According to r2SCAN, interstitial Al in Al2Ti [Cmmm] (with the a axis shorter than b) (remark: not checked against measurements) has a saddle-point volume minus initial-state volume for a jump along c of 0.2 Å³, an effective attempt frequency from the Vineyard formula, c direction of 1.9 THz and a magnitude of the imaginary frequency at the saddle point along c of 0.7 THz.

At the r2SCAN level, a Ni vacancy defect (VNi) in NiSi [#62] (remark: not checked against measurements; a lower path may exist) shows a migration volume along b of 2.3 Å³, an effective attempt frequency ν* from the Vineyard formula, b direction of 81 THz and a magnitude of the imaginary frequency at the saddle point along b of 3.6 THz.

According to r2SCAN, interstitial W in Al5W [P6322] (remark: not checked against measurements; its lowest form is W on Al's site plus Al interstitial; a lower path may exist; may depend on the cell's size) has an activation volume of migration in the basal plane of 2.0 Å³, an in-plane attempt frequency ν* (Vineyard), basal plane of 22 THz and an unstable-mode frequency (magnitude) at the saddle point for a jump in the ab plane of 0.9 THz.

According to r2SCAN, Zr–Al vacancy pair in Zr4Al3 [#191] (remark: not checked against measurements; a lower path may exist; uses lower magnetic states in which it wasn't relaxed) has a saddle-point volume minus initial-state volume for a jump along c of 4.8 Å³, an effective attempt frequency from the Vineyard formula, c direction of 5.9 THz and a magnitude of the imaginary frequency at the saddle point along c of 2.6 THz.

According to r2SCAN, interstitial Ti in TiSi2 [Fddd] (with a the shortest axis and c the longest) (remark: not checked against measurements) has a saddle-point volume minus initial-state volume for a jump along c of 1.4 Å³, an effective attempt frequency from the Vineyard formula, c direction of 30 THz and a magnitude of the imaginary frequency at the saddle point along c of 2.1 THz.

At the r2SCAN level, Hf–Si vacancy pair in HfSi [#62] (remark: not checked against measurements) shows a migration volume along b of -3.7 Å³, an effective attempt frequency ν* from the Vineyard formula, b direction of 94 THz and a magnitude of the imaginary frequency at the saddle point along b of 1.8 THz.

At the r2SCAN level, interstitial Ir (Ir_i) in IrSi [#62] (remark: not checked against measurements; the perfect crystal would probably distort at 0 K; a lower path may exist; the crystal distorts easily, so it may depend on the cell) shows a saddle-point volume minus initial-state volume for a jump along c of 2.0 Å³, an effective attempt frequency from the Vineyard formula, c direction of 42 THz and a magnitude of the imaginary frequency at the saddle point along c of 2.0 THz.

At the r2SCAN level, a Si vacancy defect (VSi) in Hf2Si [#140] (remark: not checked against measurements) shows a saddle-point volume minus initial-state volume for a jump along c of 3.3 Å³, an effective attempt frequency from the Vineyard formula, c direction of 24 THz and a magnitude of the imaginary frequency at the saddle point along c of 5.6 THz.

At the r2SCAN level, interstitial Lu in Al3Lu [Pm-3m] (remark: not checked against measurements; its lowest form is Lu on Al's site plus Al interstitial; a lower path may exist) shows a migration volume ΔV_m of 1.1 Å³, a Vineyard prefactor of 5.2 THz and a modulus of the transition state's imaginary vibrational frequency of 1.2 THz.

According to r2SCAN, a Si vacancy defect (VSi) in YSi [#63] (remark: not checked against measurements; a lower path may exist; uses lower magnetic states in which it wasn't relaxed) has an a-axis migration volume of 19.7 Å³, a Vineyard prefactor for migration along a of 16 THz and an absolute value of the saddle-point imaginary phonon frequency for diffusion along a of 4.2 THz.

According to r2SCAN, Hf-Si divacancy in HfSi2 [Cmcm] (remark: not checked against measurements; a lower path may exist) has a saddle-point volume minus initial-state volume for a jump along c of 0.8 Å³, an effective attempt frequency from the Vineyard formula, c direction of 41 THz and a magnitude of the imaginary frequency at the saddle point along c of 2.5 THz.

According to r2SCAN, La vacancy in LaSi2 [I41/amd] (remark: not checked against measurements; a lower path may exist) has an activation volume of migration in the basal plane of 16.3 Å³, an in-plane attempt frequency ν* (Vineyard), basal plane of 72 THz and an unstable-mode frequency (magnitude) at the saddle point for a jump in the ab plane of 2.4 THz.

According to r2SCAN, a vanadium vacancy defect (Va_V) in VSi2 [#180] (remark: not checked against measurements; a lower path may exist; uses lower magnetic states in which it wasn't relaxed) has an activation volume of migration in the basal plane of 9.3 Å³, an in-plane attempt frequency ν* (Vineyard), basal plane of 25 THz and an unstable-mode frequency (magnitude) at the saddle point for a jump in the ab plane of 3.7 THz.

At the r2SCAN level, interstitial Al (Al_i) in Al8Mo3 [#12] (angle between the a and c axes of 101°) (remark: not checked against measurements) shows a migration volume along b of 0.9 Å³, an effective attempt frequency ν* from the Vineyard formula, b direction of 1.3 THz and a magnitude of the imaginary frequency at the saddle point along b of 1.5 THz.

At the r2SCAN level, an Au vacancy defect (VAu) in AuAl [#11] (angle between the a and c axes of 92°) (remark: not checked against measurements; a lower path may exist; the path runs obliquely to this direction) shows an activation volume of migration across (001) of 5.1 Å³, a Vineyard jump attempt frequency through the (001) plane of 16 THz and an absolute value of the unstable-mode frequency at the transition state across (001) of 1.6 THz.

At the r2SCAN level, a Ti vacancy defect (VTi) in TiSi [#62] (remark: not checked against measurements) shows a migration volume along b of 6.1 Å³, an effective attempt frequency ν* from the Vineyard formula, b direction of 38 THz and a magnitude of the imaginary frequency at the saddle point along b of 4.3 THz.